{"formula": "otherwise hydrogen-terminated Si(110) surface", "case": "reaction GeH3C4H9(g) → GeH2C4H9* + H* (dissociative adsorption) at two bonded surface atoms (bare Si and bare Si), A = 1.25 nm² per surface cell", "xc": "HSE06-D3(BJ)//r²SCAN+rVV10 with a CCSD(T) cluster correction", "remark": "not checked against measurements", "adsorption energy before reaction (negative if bound) [eV]": -0.65}